Calculated properties

The reaction Mo(CO)6 → Mo(CO)5* + CO at a full inhibitor layer of HCOOH (bound by HCOOH + OH* → CHO2* + H2O; 4.1 per nm²), less one molecule per cell, on amorphous SiO2 with 4.1 OH per nm² (1.45 nm² cell) was studied in ωB97M-V//r²SCAN+rVV10 (remark: not checked against measurements; one patch of a glass that a learned potential made; the slab has a lower form), where its transition-state energy (relative to the separated reactants) equals 0.85 eV, its activation barrier (from the adsorbed state) equals 1.81 eV, its shift of the transition-state energy by the inhibitor (inhibited less uninhibited surface, each at its best site) equals 0.64 eV, its reaction energy (from the separated reactants to the adsorbed products) equals 0.61 eV and its reaction energy (from the separated reactants to the separated products) equals 0.74 eV.